First-principles data

| crystal | symmetry | case | method | calculated minimum vertical band gap [eV] |
|---|---|---|---|---|
| GeSiO4 | C2221 | (110) surface, 15.2 Å film | HSE06@PBE | 6.036 |